LDA gives Lu-doped monoclinic Hf0.5Zr0.5O2 (P21/c) with Lu on 6.25% of cation sites and charge-compensating vacancies on 1.56% of O sites (clamped to the polar phase's (111) plane at 0% biaxial strain, in its own lowest orientation, one quasi-random Hf15Zr15Lu2O63 cell) (remark: not checked against measurements; the monoclinic phase is strongly distorted) a ⟨ε^S⟩, static relative permittivity of 24.9, an εzz(0) at fixed strain, z along the film normal, long axis ≈55° and twofold axis ≈55° from z, z within its acute angle of 23.0, a ⟨ε∞⟩ of 5.08, a lowest eigenvalue of the clamped static dielectric tensor of 17.2, an intermediate principal static dielectric constant (strain-clamped) of 23.8 and a maximum principal value of the clamped static dielectric tensor (constant strain) of 33.8.